crystal & space group & functional & mean absorption cross section per unit volume of a small sphere in water at wavelengths from 400 to 700 nm [μm² per μm³] \\
\hline
full-Heusler Fe$_{2}$MnSi & - & r2SCAN & 8.2 \\
tetragonal Nb$_{2}$MnB$_{2}$ & P4/mbm & r2SCAN & 11.5 \\